Calculated properties

## cubic CoMnCr4S8 (F-43m)
DFT (r2SCAN) results
VBM offset between the two spin channels: 0.38 eV
opposite-spin conduction band edge above the CBM: 0.44 eV

## monoclinic Ce2PuBr8 (C2/m)
hybrid DFT (HSE06) results
calculated smallest direct gap: 0.24 eV

## tetragonal SrCrRhP2 (I-4m2)
DFT (r2SCAN) results
calculated VBM–CBM gap: 0.0 eV

## trigonal Cs2LiAgF6 (P-3m1)
DFT (r2SCAN) results
m* of holes parallel to the (001) plane: 46 m_0
hole effective mass along c: 31 m_0

## tetragonal La2YCBi (P4/mmm)
r2SCAN+rVV10 results
6s orbital population per Bi atom (occupied states): 1.6
EF-referenced center of mass of the occupied Bi 6s partial DOS: -11.31 eV
6p orbital population per Bi atom (occupied states): 3.6
EF-referenced center of mass of the occupied Bi 6p partial DOS: -2.98 eV

## stannite-type Cu2MnSnSe4
DFT (r2SCAN) results
largest spin magnetic moment in an atom-centered sphere: 4.26 μB

## Cs2U3TaO12 (C2/m)
r2SCAN+U results
density of states effective mass for electrons: 22 m_0
effective DOS Nc (T = 300 K): 2.6e+21 cm⁻³
energy of the next same-spin conduction band above the lowest conduction band: 0.00 eV
mh* (DOS): 23 m_0
effective density of states in the valence band at room temperature: 2.7e+21 cm⁻³
energy separation to the next valence band of the same spin: 0.98 eV

## orthorhombic Ta4NbB6 (Cmmm)
DFT (r2SCAN) results
bulk modulus B: 301 GPa

## BiGaRh2S6 (P21/m)
DFT (r2SCAN) results
bulk modulus B: 60 GPa

## orthorhombic TaCoB3 (Cmcm)
DFT (r2SCAN) results
average Bader volume per Ta atom: 10.8 Å³
average Bader volume per Co atom: 9.5 Å³
average Bader volume per B atom: 7.6 Å³

## Sr5In2P6 (Pbam)
r2SCAN+rVV10 results
formation energy from the elements: -1.1 eV atom⁻¹

## SnSb2O3Br2 (P21/m), 121Sb Mössbauer spectrum
r2SCAN+rVV10 results
Sb isomer shift relative to InSb: -4.35 mm/s
eQV_zz(Sb): 17.21 mm/s
EFG tensor eigenvalue Vzz for Sb: -39.3 ×10²¹ V/m²
quadrupole asymmetry parameter for antimony: 0.33